First-principles data

NiCu2Mo (P4/mmm) was studied in DFT-HSE06 (remark: doubtful: a missing or small moment may come from starting with too little spin, or none), where its electronic density of states near the Fermi level (within about 0.2 eV) equals 0.750 states/eV per atom, its Fermi velocity averaged over the Fermi surface equals 4.140 10⁵ m/s, its single-crystal elastic constant C11 equals 250.7 GPa, its single-crystal elastic constant C12 equals 240.0 GPa, its single-crystal elastic constant C13 equals 107.3 GPa and its single-crystal elastic constant C33 equals 255.7 GPa.
PtAu7 (Fm-3m) was studied in MS2, where its electronic density of states near the Fermi level (within about 0.2 eV) equals 0.321 states/eV per atom.
Within DFT (LDA), GaCo3Sc2 (R-3m) is found to have an electronic density of states near the Fermi level (within about 0.2 eV) of 1.129 states/eV per atom.
Within optB88-vdW, Al3CoRu2 (P4/mmm) is found to have an electronic density of states near the Fermi level (within about 0.2 eV) of 0.683 states/eV per atom, an isotropic shear modulus μ (Hill approximation) of 104.7 GPa, an isotropic Young's modulus in the Voigt–Reuss–Hill (VRH) scheme of 266.4 GPa, a single-crystal elastic constant C11 of 305.7 GPa, a single-crystal elastic constant C12 of 133.7 GPa and a single-crystal elastic constant C13 of 139.0 GPa.
PbHgCuAgTe4 (I-4) was studied in DFT-PBEsol, where its electronic density of states near the Fermi level (within about 0.2 eV) equals 0.289 states/eV per atom.
Within DFT-r2SCAN, InCu2Co (P4/mmm) (remark: doubtful: the run may have ended in a false, metastable or unconverged electronic or spin state) is found to have an electronic density of states near the Fermi level (within about 0.2 eV) of 0.423 states/eV per atom, a Fermi velocity averaged over the Fermi surface of 3.924 10⁵ m/s, a directionally averaged bare plasma frequency of 3.885 eV, an unscreened plasma energy in the basal plane of 4.304 eV, a free-carrier plasma energy in the c direction of 2.869 eV and a ρ0λ averaged over transport directions of 15.76 10⁻¹⁶ Ω m².
Within DFT-PBEsol, SnAu (P6/mmm) (on the lattice of CuSn) (remark: doubtful) is found to have an electronic density of states near the Fermi level (within about 0.2 eV) of 0.363 states/eV per atom.
PtNb2 (I4/mcm) (-0.8% biaxial strain in the (001) plane) was studied in r²SCAN+SOC, where its electronic density of states near the Fermi level (within about 0.2 eV) equals 0.843 states/eV per atom, its E(ε) − E(0) equals 3.229 meV atom⁻¹ and its mean in-plane stress (negative in compression) equals -3.653 GPa.
Within DFT-r2SCAN, Sc4C2SbP (P-6m2) is found to have an electronic density of states near the Fermi level (within about 0.2 eV) of 0.218 states/eV per atom.
Within DFT-HSE06, Y3CoAl3Sn2 (P-62m) is found to have an electronic density of states near the Fermi level (within about 0.2 eV) of 0.211 states/eV per atom, an isotropic shear modulus μ (Hill approximation) of 62.21 GPa, an isotropic Young's modulus in the Voigt–Reuss–Hill (VRH) scheme of 149.8 GPa, a single-crystal elastic constant C11 of 143.3 GPa, a single-crystal elastic constant C12 of 46.30 GPa and a single-crystal elastic constant C13 of 53.77 GPa.
Within DFT-PBEsol, Ta3Nb3Ir2 (R32) is found to have an electronic density of states near the Fermi level (within about 0.2 eV) of 0.567 states/eV per atom, an isotropic shear modulus μ (Hill approximation) of 120.3 GPa, an isotropic Young's modulus in the Voigt–Reuss–Hill (VRH) scheme of 311.1 GPa, a single-crystal elastic constant C11 of 402.0 GPa, a single-crystal elastic constant C12 of 160.2 GPa and a single-crystal elastic constant C13 of 189.2 GPa.
Within WC, VTi2Si3 (Amm2) (+1.6% biaxial strain in the (100) plane, other dimensions held) is found to have an electronic density of states near the Fermi level (within about 0.2 eV) of 0.697 states/eV per atom.
CaIn4Bi2 (C2/m) was studied in N12, where its electronic density of states near the Fermi level (within about 0.2 eV) equals 0.482 states/eV per atom.
InTi2N (R3m) was studied in DFT-HSE06, where its electronic density of states near the Fermi level (within about 0.2 eV) equals 0.414 states/eV per atom and its Fermi velocity averaged over the Fermi surface equals 3.834 10⁵ m/s.
Within DFT-r2SCAN, V3Ta2 (Fmmm) (at 8 GPa) is found to have an electronic density of states near the Fermi level (within about 0.2 eV) of 1.246 states/eV per atom.
VW2Si2C5 (P3m1) was studied in DFT-HSE06, where its electronic density of states near the Fermi level (within about 0.2 eV) equals 0.219 states/eV per atom.